Compound; Space group; Case; Method; Remark; Theoretical band gap [eV]; expt.
Ba₂Nb₂O₇; C2/m; -; G0W0 with spin-orbit coupling; -; 6.40; -
NiSn₁₅Te₁₆; R3m; -; HSE06 hybrid DFT; -; 0.00; -
Gd₃AlO₆; Cmc2₁; -; HSE06 hybrid DFT; -; 5.81; -
InSbSe; Pm; -; HSE06 hybrid DFT; -; 1.36; -
Rb₃LaSb₂O₆; P3̄m1; -; r2SCAN meta-GGA; -; 3.39; -
AlOI (aluminum oxide iodide); Pca2₁; -; HSE06 hybrid DFT; -; 2.80; -
OsSi₁₇N₂₄; Pm; non-spin-polarized; r2SCAN meta-GGA; -; 1.46; -
CsYHgSe₃; Cmcm; -; HSE06 hybrid DFT; -; 2.36; optical gap = 2.54 eV (orthorhombic, single crystal, (001) face)
rhombohedral dibismuth tritelluride; R3̄m; -; evGW0; -; 0.96; band gap = 0.14 eV (rhombohedral)
Ag₂ZnSnTeS₃; Cm; -; G0W0 with spin-orbit coupling; -; 0.97; -
WRu₂; I4₁/amd; -; r2SCAN meta-GGA; -; 0.00; -
zinc-blende BeS; F-43m; no spin; r2SCANh; -; 4.17; BeS (F-43m): band gap = 5.5 eV
CON₆ (carbonyl azide); Pnma; -; HSE06 hybrid DFT; -; 4.94; -
La3InN; Cmcm; -; HSE06 hybrid DFT; -; 0.00; -
Sr12Al14O33; P1; -; r2SCAN meta-GGA; -; 3.00; -
ZnMn3Te4; P-43m; -; HSE06 hybrid DFT; -; 2.45; -
ScOsB₂; Pnma; -; r2SCAN+rVV10; -; 0.00; band gap = 0 eV (B2LuRu type, a metal, no gap)
hardystonite (Ca₂ZnSi₂O₇); -; -; G0W0 with spin-orbit coupling; -; 7.25; -
Sn(SCN)F; Pnma; -; evGW0; -; 4.86; -
YF₃ (yttrium(III) fluoride); P3̄c1; -; HSE06 hybrid DFT; -; 10.02; -
PrPa₂O₆; P3̄m1; -; HSE06 hybrid DFT; 4f levels left out; 0.00; -
Na₂₄Er₇GaBr₄₈; P1̄; -; DD-RSH-CAM; 4f levels left out; 5.74; -
MgGeSb2; I-42d; -; HSE06 hybrid DFT; -; 0.93; -
Th2Se5; Pbcn; -; r2SCAN meta-GGA; -; 1.04; -
CrSnS₃; R3̄; -; HSE06 hybrid DFT; -; 0.93; -
Ba₈Ag₇CuTe₈F₈; I4̄m2; -; HSE06 hybrid DFT; -; 2.52; -
FeZn; P4/nmm; -; r2SCAN meta-GGA; -; 0.00; -
TaBeZn; Imma; -; r2SCAN meta-GGA; -; 0.00; -
K₂NpO₄; I4/mmm; -; HSE06 hybrid DFT; -; 3.59; -
Cu15Mg8CoO32; C2/m; -; r2SCAN+U; -; 0.73; -
kappa-aluminum(III) oxide; -; -; HSE06 hybrid DFT; -; 7.00; Al2O3 (phase not stated): band gap = 8.8 eV (approximate)
Zn₂Ge₃O₈; P4₃32; -; HSE06 hybrid DFT; -; 4.58; -